First-principles data

## C₂N₄Cl₂ (P2₁/c, No. 14)
HSE06+D3 results
calculated VBM–CBM gap: 3.00 eV

## K2MnTe2 (Ibam)
r2SCAN+rVV10 results
calculated VBM–CBM gap: 2.66 eV